Crystal  Case  Functional  Remark  VBM depth below vacuum [eV]
HgNbSeS2  ultrathin sheet  DFT-PBE  -  5.97
Al4TeSeS2  ultrathin sheet  DFT-r2SCAN  doubtful  5.64
tungsten disulphide  ultrathin sheet  rSCAN  -  5.96
In3GaTe4  ultrathin sheet, constrained to the In3GaSe4 lattice  HSE06@PBE  doubtful  5.14
W2MoS6  ultrathin sheet, uniaxial strain of +2.4% parallel to the shortest primitive vector  HSE03  -  6.12
stannous oxide  ultrathin sheet, constrained to the PbO lattice  DFT-PBEsol  -  5.32
Sn3GeSSe7  ultrathin sheet  DFT-HSE06  doubtful  6.42
PTeAsSe2  ultrathin sheet, in-plane uniaxial ε = +6%, ⊥ shortest lattice translation, other dimensions kept constant  LAK  doubtful: the k-points may have missed a band edge, or a crossing of bands  4.67
germanium monosulfide  ultrathin sheet, biaxial in-plane strain ε = -0.75%  HSE06@PBE  -  5.42
indium monotelluride  ultrathin sheet  DFT-PBE  -  5.43
molybdenum trisulphide  ultrathin sheet, biaxial in-plane strain ε = +0.5%  DFT-HSE06  -  6.61
Mo4S3O5  ultrathin sheet  DFT-r2SCAN  doubtful  5.65
Mo2SeTe3  ultrathin sheet, uniaxial strain of +1% parallel to the shortest primitive vector, no Poisson relaxation  DFT-r2SCAN  doubtful  5.30
In2GaAlSe6  sheet  DFT-HSE06  -  5.89
Al2SeS  ultrathin sheet  DFT-HSE06  -  6.64
Hf3Zr2S10  ultrathin sheet, uniaxial strain of +0.5% parallel to the shortest primitive vector  DFT-PBEsol  -  6.32
indium monosulfide  ultrathin sheet, uniaxial strain εyy = -0.8%, y in-plane and ⊥ shortest lattice vector  PBEsol+D3(BJ)  -  6.27
GeSnS2Se2  ultrathin sheet, uniaxial strain of +2.4% parallel to the shortest primitive vector, no Poisson relaxation  DFT-r2SCAN  -  6.44
antimony(III) oxide  ultrathin sheet  DFT-PBE  -  5.52
CaH2O2  ultrathin sheet, biaxial in-plane strain ε = +3%  HSE06@PBE  -  6.38
gallium(II) telluride  ultrathin sheet, constrained to the GaSe lattice  HSE06@PBE  -  4.82
zinc sulphide  ultrathin sheet  DFT-HSE06  -  6.76
GeSb2SeTe3  sheet  PW91  doubtful  4.98
BiSbTe3  ultrathin sheet, uniaxial strain εyy = -0.75%, y in-plane and ⊥ shortest lattice vector  HSE06@PBE  -  5.22